Computed values

According to DFT-r2SCAN, Sn2MgAgSe4 [P2/m] has an abs. cross section per particle volume (small sphere in water, 400–700 nm) of 7.6 μm²/μm³ and an abs. cross section per particle volume (small sphere in water, 700–1350 nm) of 6.1 μm²/μm³.

According to DFT-r2SCAN, AuZn6Ga2 [Immm] has an abs. cross section per particle volume (small sphere in water, 400–700 nm) of 12 μm²/μm³ and an abs. cross section per particle volume (small sphere in water, 700–1350 nm) of 2.0 μm²/μm³.

At the DFT-r2SCAN level, AlMg5 [P1] shows an abs. cross section per particle volume (small sphere in water, 400–700 nm) of 4.5 μm²/μm³ and an abs. cross section per particle volume (small sphere in water, 700–1350 nm) of 1.1 μm²/μm³.

At the DFT-r2SCAN level, Hf6GeBi2 [P-62m] shows an abs. cross section per particle volume (small sphere in water, 400–700 nm) of 16 μm²/μm³ and an abs. cross section per particle volume (small sphere in water, 700–1350 nm) of 3.7 μm²/μm³.

At the DFT-r2SCAN level, CuNiNb [P-6m2] shows an abs. cross section per particle volume (small sphere in water, 400–700 nm) of 9.3 μm²/μm³ and an abs. cross section per particle volume (small sphere in water, 700–1350 nm) of 4.4 μm²/μm³.

According to DFT-r2SCAN, SnNb4C2Te [P-6m2] has an abs. cross section per particle volume (small sphere in water, 400–700 nm) of 16 μm²/μm³ and an abs. cross section per particle volume (small sphere in water, 700–1350 nm) of 4.6 μm²/μm³.

According to DFT-r2SCAN, RhCa2O3 [Immm] has an abs. cross section per particle volume (small sphere in water, 400–700 nm) of 9.7 μm²/μm³ and an abs. cross section per particle volume (small sphere in water, 700–1350 nm) of 22 μm²/μm³.

At the DFT-r2SCAN level, Ti6C4P [Cmcm] shows an abs. cross section per particle volume (small sphere in water, 400–700 nm) of 12 μm²/μm³ and an abs. cross section per particle volume (small sphere in water, 700–1350 nm) of 5.5 μm²/μm³.